Calculated properties

Zn3S2Se [Cc, #9], (010) surface, thickness t = 5.7 Å by DFT-LDA → ionization potential 6.06 eV
Sb2STe2, atomically thin sheet by DFT (PBEsol) (remark: doubtful) → ionization potential 5.74 eV